DFT results

Calculations on intermetallic ThMgZn2 [Fm-3m, #225] (pair: Mg Zn) with PET-MAD scaled to r2SCAN, in a cluster expansion on structures that the potential relaxed and DFT didn't (remark: or higher) yield a temperature of full disorder by a learned potential's cluster expansion, scaled to DFT of 4000 K.